C14H10BrNS [P-1] was studied in r2SCAN+rVV10 shifted to the HSE06 gap, where its direct absorption onset at α = 1 μm⁻¹ equals 4.25 eV, its calculated E_onset − E_g equals 0.03 eV, its direct absorption onset at α = 10 μm⁻¹ equals 4.32 eV, its direct absorption coefficient at 589 nm equals 0.00 per μm and its ideal solar cell efficiency for a 0.5 μm thick absorber with direct absorption only equals 0.0 %. C10H16O2 [Cc] was studied in r2SCAN+rVV10 shifted to the HSE06 gap, where its static index of refraction (electronic only) equals 1.62, its electronic dielectric constant equals 2.62, its index of refraction at 589 nm equals 1.63, its birefringence Δn at long wavelengths equals 0.023, its birefringence at 589 nm equals 0.024 and its Abbe number equals 67.